First-principles data

## clean (001) surface of monoclinic HfO<sub>2</sub>, ordered monolayer of the thiol C11H25NS (R-SH → RS* + H*, R = 11-aminoundecyl, H* on a surface anion), 2.53 molecules per nm², 2 per cell
r2SCAN+rVV10 on rev-vdW-DF2 geometries results
remark: this kind of calculation missed its lab check; such changes were mostly too negative; the surface may rebuild to a lower form
ΔWF upon coating (vacuum-level offset, band bending not included): -0.71 eV

## initially bare Cu(111), then modified (added S: 18.2 per nm²), recoil ejection of S from the surface, kick along the outward normal to the S atom, which has 3 S-Cu bonds to the surface and is outermost, 0.66 nm² cell at 0 K, one trajectory after a recoil of 5.235 eV
r2SCAN molecular dynamics results
backward pull on the S atom 9.6 fs into the trajectory: 3.19 eV/Å
backward pull on the S atom 21.47 fs into the trajectory: 2.77 eV/Å
backward pull on the S atom 37.21 fs into the trajectory: 1.69 eV/Å
backward pull on the S atom 54.62 fs into the trajectory: 1.06 eV/Å
backward pull on the S atom 84.21 fs into the trajectory: 0.53 eV/Å
backward pull on the S atom 122.43 fs into the trajectory: 0.26 eV/Å

## [TeO<sub>2</sub>F<sub>2</sub>]²⁻ dianion in the aqueous phase, seesaw, singlet
B3LYP-D4/C-PCM with no outer waters results
largest harmonic vibrational wave number ν̃: 727 1/cm

## CuAl<sub>2</sub> in I4/mcm, #140, substitutional-interstitial Mn-C pair (Mn on the Cu site), θ phase structure, 96-site supercell, 3.99 Å apart, sharing 1 host neighbour, C beside 4 Al
r2SCAN results
change in relaxation volume upon pair formation: -0.5 Å3
largest displacement among the host lattice atoms: 0.24 Å
partial charge on manganese from Bader analysis: -1.97 e
shortest manganese-copper distance: 2.41 Å
distance of the manganese atom from its nominal lattice position: 0.03 Å
partial charge on carbon from Bader analysis: -2.62 e